Compound & Symmetry & Functional & Result \\
\hline
Pt2CuAg & #166 & r2SCAN & states at the Fermi level per eV per atom of its element (Pt 5d) 0.51; states at the Fermi level per eV per atom of its element (Cu 3d) 0.13; states at the Fermi level per eV per atom of its element (Ag 4d) 0.034 \\
Ca16Mg3Sn13 & #38 & r2SCAN & computed band gap 0.00 eV \\